crystal	symmetry	theory	result
intermetallic Ra$_2$BaLaPd$_4$	P2$_1$/m, No. 11	r2SCAN	shear elastic modulus 14 GPa; modulus of elasticity in tension 36 GPa
yttrium indium sulfide YInS$_2$	C2/m, No. 12	r²SCAN+rVV10	ρ$_{calc}$ 4.25 g cm⁻³; energy relative to the most stable decomposition products 65 meV per atom; cohesive energy (E$_{coh}$) 4.91 eV atom⁻¹
niobium molybdenum oxide Nb$_4$MoO$_{13}$	Pm, No. 6	r2SCAN	enthalpy of formation -2.67 eV atom⁻¹
strontium calcium palladium oxide Sr$_8$Ca$_7$PdO$_{16}$	P$\bar{1}$, No. 2	r2SCAN	net spin moment 0.00 Bohr magnetons per atom